Calculated properties

When the removal of one surface atom as GeH2(g) on Ge(111), with one H on each top Ge atom, after adsorbing 1.6 H per nm² (1.25 nm² cell) is calculated with r2SCAN+rVV10 (remark: not checked against measurements; a rebuilt layer, which a real surface needn't reach; an upper bound), the energy of removal at the most favourable site found, using surface ligands where any are needed is 3.66 eV.